DFT results

When a Cl atom (in Cl3Hf; bonded to Hf, and to Al of the surface; accepting an H bond from O; one of 2 alike) of the adsorbed product of the step O-H* + HfCl4 → O-HfCl3* + HCl on hydroxylated α-Al2O3(1-102), with 4.1 terminal OH and 4.1 bridging OH per nm² (coverage 0.82 per nm²) is calculated with r2SCAN ΔSCF on r2SCAN+rVV10 geometries (remark: its lab check passed, but had no case like this; the product may have lower forms), the core-level Cl 2p3/2 binding energy (from the vacuum level of the adsorbate-free surface, calibrated to one measured line) is 204.16 eV.
When a Cl atom (bonded to Si of the surface) of reacted SiCl4 (split into Cl3Si (on O) and Cl (on Si)) on am-SiO2 with a surface concentration of 4.1 Si-CH3 moieties per nm² (adsorption density 0.69 nm⁻²) is calculated with r2SCAN ΔSCF on r2SCAN+rVV10 geometries (remark: its lab check passed, but had no case like this; one small patch, and a learned potential made the glass; other products may be lower), the core-level Cl 2p3/2 binding energy (from the vacuum level of the adsorbate-free surface, calibrated to one measured line) is 205.20 eV.
We ran r2SCAN ΔSCF on r2SCAN+rVV10 geometries on a Cl atom (bonded to Mo, and to Ni of the surface) of intact adsorbed MoOCl4 on bare, unpassivated NiSi(010) (space group No. 62, Pnma setting, b shortest) (adsorption density 0.89 nm⁻²) (remark: its lab check passed, but had no case like this; the thin slab distorts; the surface is metastable, as it has a lower form; at best metastable, as a reacted form is lower) and found that its core-level Cl 2p3/2 binding energy (from the Fermi level, calibrated to one measured line) is 198.30 eV.
When a Cl atom (in Cl4Mo; bonded to Mo, and to Al of the surface; one of 2 alike) of the adsorbed product of the step MoCl5 → MoCl4* + Cl* on clean Al(111) (adsorption density 0.91 nm⁻²) is calculated with PBEsol ΔSCF on r2SCAN+rVV10 geometries (remark: its lab check passed, but had no case like this; the product may have lower forms), the core-level Cl 2p3/2 binding energy (from the Fermi level, calibrated to one measured line) is 199.00 eV.